Computed values

compound  case  functional  remark  O 1s XPS binding energy shift (initial-state approximation) referenced to the mean of all O sites in the defect-free film [eV]  initial-state O 1s core-level binding energy shift relative to the same atom in the defect-free structure [eV]
amorphous InGaZnO4  O atom (bonded to 1 In and 3 Zn; 3.04 Å from the defect) at an O vacancy holding one H (charge +1; as H on metal; the missing O was bonded to 1 Ga and 3 Zn; nearest metals Zn at 1.8 Å, Zn at 1.9 Å, Zn at 2.6 Å, Ga at 3.0 Å and In at 3.4 Å)  r2SCAN  not checked against measurements; a learned potential made the glass; without the cell's charged background, about 0.2 eV higher per unit of positive charge; with the core hole its sign may differ  0.22  0.14